At the r2SCAN level, the InNd4Ni4(0 1 0) surface (Immm) (nonmagnetic calculation) shows a surface energy σ of 0.7 J/m^2.